Task: estimate the transition-state theory on HSE06-D3(BJ)//r²SCAN+rVV10 result for the reaction O-H* + SiH4 → O-SiH3* + H2 on OH-terminated amorphous Al₂O₃ (7.2 OH nm⁻²) (1.11 nm² cell, gas at 10 Pa) (remark: r2SCAN+rVV10 missed its lab check on sticking probabilities; a higher saddle may lie on the way; an unconfirmed saddle; an upper limit; from a constrained structure, not a true saddle; includes a surface proton's move; one patch of a glass that a learned potential made; other bonds change too; the slab has a lower form).
Answer: Arrhenius activation energy of the reaction from the adsorbed state at 250 °C 0.79 eV and common logarithm of the forward reaction rate coefficient (per second, from the adsorbed state) at 250 °C 4.0

Task: estimate the transition-state theory on HSE06-D3(BJ)//r²SCAN+rVV10 result for the reaction C4H10O3P* + H2O → BuPO3H2 + OH* at a full inhibitor layer of butylphosphonic acid (bound by BuPO3H2 + OH* → PC4H10O3* + H2O; 3.4 per nm²) on OH-terminated amorphous SiO₂ (4.1 OH nm⁻²) (1.45 nm² cell, gas at 10 Pa) (remark: r2SCAN+rVV10 missed its lab check on layers' densities and losses; one patch of a glass that a learned potential made; the saddle covers only part of the step; the slab has a lower form; the top comes before the co-reactant splits).
Answer: Arrhenius activation energy of the reaction from the adsorbed state at 250 °C 1.51 eV, common logarithm of the forward reaction rate coefficient (per second, from the adsorbed state) at 250 °C -1.8, log10(k_rev/s⁻¹) at 250 °C 2.7 and log10 of the reaction probability at 250 °C -10.5